DFT results

| Compound | Symmetry | Method | V/N [Å3/atom] |
|---|---|---|---|
| orthorhombic Sr3In2SnGe | Imm2, orthorhombic | PET-OMat-S (machine-learned potential) | 33.0 |